Calculated properties

Q: What does DFT-PBEsol give for In at the fcc Rh Σ5 (210)[001] symmetric tilt GB (one solute atom per 0.81 nm²) (remark: the same calculation in r2SCAN missed its lab check)?
A: The energy change on moving the solute from a substitutional site in bulk Rh to the most stable segregation site is -0.84 eV.